Relaxed structures from a DFT study of Ti on In's site in InAl3As4 (P-43m)

They can include metastable forms and reference structures, such as a clean host or a free molecule. Learned potentials proposed many of the starting structures, and made any amorphous part.

A periodic cell (Al18As24In5Ti, charge -3, net moment 4 μB), relaxed in DD-RSH-CAM:
48
Lattice="-5.7807 -5.7807 5.7807 -5.7807 5.7807 5.7807 -5.7807 0 -11.5614" pbc="T T T"
As -7.279 1.507 -7.309
Al -8.679 -2.902 -5.764
In -5.767 0.011 -5.806
Al -8.672 2.909 -5.824
As -10.057 -4.29 -4.294
As -7.277 -1.482 -4.287
As -10.051 1.534 -4.287
Al -11.529 -2.902 -2.918
Al -5.775 -2.868 -2.896
Al -14.445 -0.021 -2.892
Al -8.669 0.027 -2.908
Al -2.875 0.042 -2.893
Al -11.585 2.911 -2.908
As -7.271 -4.253 -1.5
As -10.047 -1.486 -1.518
As -4.249 -1.502 -1.521
As -13.066 1.507 -1.509
As -7.277 1.525 -1.515
As -10.039 4.281 -1.529
Al -8.66 -2.86 -0.006
In -11.559 0.005 -0.005
In -5.76 0.008 -0.02
Al -8.664 2.908 -0.007
As -10.056 -4.253 1.484
As -13.074 -1.499 1.501
As -7.271 -1.481 1.499
As -1.493 -1.477 1.491
As -10.051 1.524 1.499
As -4.26 1.509 1.494
As -7.284 4.285 1.508
Al -11.554 -2.868 2.877
Al -5.796 -2.904 2.9
Al -14.449 0.042 2.875
Al -8.654 0.027 2.888
Al -2.88 -0.022 2.874
Al -5.744 2.911 2.891
As -7.269 -4.29 4.277
As -10.045 -1.486 4.265
As -4.271 -1.511 4.273
As -7.276 1.534 4.273
Al -8.645 -2.899 5.747
In -11.553 0.009 5.781
In -5.769 0.005 5.768
Al -8.656 2.908 5.809
As -7.269 -1.506 7.269
As -10.049 1.504 7.292
As -10.053 -1.476 10.053
Ti -11.554 0.002 11.553
